Simulation summary

MACE-MPA-0 (machine-learned potential) gives Zr3MoCN3 (P4/mmm) a formation energy of -1.2 eV per atom. r2SCAN+rVV10 predicts that ScCrW4 (Cm) has a volume of 16 Å³ per atom. r²SCAN gives rhombohedral LaAlO3 (R-3c) a Poisson's ratio (Hill average) of 0.313, a longitudinal speed of sound in a polycrystal of 6.969 km/s, a transverse speed of sound in a polycrystal of 3.633 km/s and an elastic Debye temperature of 546.1 K. TASK gives Hg2Be3Se3Te2 (Cm) (-1% uniaxial strain along [010]) a theoretical smallest direct gap of 1.297 eV.